## tetragonal Ir2HfMg [#123]
DFT-r2SCAN results
volume: 16 Å³/atom

## orthorhombic Rh3V2 [#71]
DFT-r2SCAN results
permittivity at 633 nm (ε1): 12
permittivity at 633 nm (ε2): 53